| crystal | symmetry | theory | remark | excess enthalpy over a mechanical mixture of Fm-3m Cs<sub>2</sub>AgSbCl<sub>6</sub> and Fm-3m K<sub>2</sub>AgSbCl<sub>6</sub> [meV atom⁻¹] |
|---|---|---|---|---|
| AgKCsSbCl<sub>6</sub> | F-43m | PBE | doubtful: the cell and its end members may not have kept one structure | 0.886 |